First-principles data

H interstitial defect in amorphous InGaZnO₄ (11-site mean, nearest metal neighbours of the hydroxyl O: 1 In, 2 Zn) was studied in DFT-HSE06 (remark: a learned potential made the glass; not checked against measurements), where its minimum one-hop energy barrier, proton to another O atom, q = +1 equals 0.77 eV.